| Formula | Case | Functional | Remark | Transition-state energy (relative to the separated reactants) [eV] | Activation barrier (from the adsorbed state) [eV] | Reaction energy (from the separated reactants to the adsorbed products) [eV] | Reaction energy (from the separated reactants to the separated products) [eV] |
|---|---|---|---|---|---|---|---|
| clean Ru(0001) surface | reaction [C6H5N]H* + Hf(NMe2)4 → [C6H5N]Hf(NMe2)3* + HNMe2 (Hf(NMe2)4 = tetrakis(dimethylamido)hafnium) at a full inhibitor layer of aniline (bound by aniline → C6H6N* + ½ H2; 1.9 per nm²), supercell area of 1.57 nm² | optB88-vdW//r2SCAN+rVV10 | not checked against measurements | -0.54 | 0.66 | -1.62 | -0.87 |